Computed values

HSE06 gives cesium silver copper fluoride (CsAgCuF₆) (C2/c) a calculated E_g of 2.53 eV. r2SCAN predicts that K₃OsNb₂O₆(BO₃)₂ (Ima2) has a calculated E_g of 0.95 eV. r2SCAN predicts that iron nickel aluminum silicide (Fe₃Ni₂₄AlSi₄) (Pm-3m) has a calculated E_g of 0.00 eV. GW (G₀W₀@HSE06) gives Na₂CdOF₂ (I4/mmm) a calculated E_g of 2.78 eV. HSE06 gives barium nickel palladium oxide (Ba₂Ni₂PdO₅) (I-4m2) a calculated E_g of 2.43 eV. r2SCAN predicts that strontium iridium oxide (SrIr₂O₅) (P-1) has a calculated E_g of 0.25 eV. r2SCAN predicts that barium yttrium titanium oxide (BaY₂TiO₆) (Cmcm) has a calculated E_g of 2.49 eV. r²SCAN+rVV10 gives AlP₃O₆F₆ (R-3c) a calculated E_g of 6.75 eV. r2SCAN predicts that intermetallic Mn₂Rh₂Al (I4/mmm) has a calculated E_g of 0.00 eV. HSE06 gives Mg19SiN10S2 (P63/mmc) a calculated E_g of 1.42 eV. r²SCAN+rVV10 predicts that manganese vanadium telluride (Mn₂VTe₅) (P1) has a calculated E_g of 0.00 eV. r²SCAN+U gives Li₆Mn₂O₅F₃ (C2/m) a calculated E_g of 2.25 eV. r²SCAN+rVV10 gives palladium zirconium fluoride (PdZrF₈) (Pmn2₁) a calculated E_g of 1.17 eV. r²SCAN+rVV10 predicts that ordered ZnSnAs₁.₅P₀.₅ (P1) has a calculated E_g of 0.58 eV. r2SCAN predicts that GeF₄ (I-43m) has a calculated E_g of 6.50 eV. HSE06 gives magnesium aluminum selenide (MgAl₂Se₄) (R-3m) a calculated E_g of 2.05 eV. r2SCAN gives ordered BeIn₀.₇₅Al₀.₂₅BS₄ (P-4) a calculated E_g of 2.48 eV. r2SCAN predicts that Nb3C (Pmn21) has a calculated E_g of 0.00 eV. r²SCAN+rVV10 predicts that yttrium selenide (Y₂Se₃) (P4₂/nmc) has a calculated E_g of 0.57 eV.